Formula	Symmetry	Method	Remark	E_form [eV atom⁻¹]
Eu1 Ge2 P3 Sn1	No. 26	PBE+U	-	-0.31
Mo2 Nb1 W2	No. 69	PET-MAD-S 1.6 (machine-learned potential)	-	-0.02
F7 Li3 Ni3 O1	No. 160	PBE+U	-	-2.52
HfSnO4	C2/m	DFT-r2SCAN	doubtful: it includes the strain energy of another functional's geometry	-2.76
Ta2NbP3	P-6m2	DFT-PBE	-	-0.99
SnSSe	P3m1	PBE+D3(BJ)	-	-0.45
ordered AlP0.5As0.5	No. 160	PBE+D4	-	-0.52
Co1 F1 P1 Sn1	No. 123	DFT-PBE	-	-0.38